First-principles data

With transition-state theory on optB88-vdW//r2SCAN+rVV10, we obtain for tetrakis(dimethylamido)hafnium adsorbed on a full inhibitor layer of phenylphosphonic acid (bound by PhPO3H2 + OH* → PC6H5O3* + H* + H2O; 3.3 per nm²), less one molecule per cell, on amorphous HfO2 film surface with an areal OH density of 6.7/nm² (1.19 nm² supercell) (remark: not checked against measurements; one patch of a glass that a learned potential made; with estimated vibrations) an activation energy of non-dissociative desorption at 250 °C (Arrhenius) of 1.09 eV, a log10 of the molecular desorption rate constant in s⁻¹ at 150 °C of 6.1, a log10 of the molecular desorption rate constant in s⁻¹ at 250 °C of 8.6 and a log10 of the molecular desorption rate constant in s⁻¹ at 350 °C of 10.3.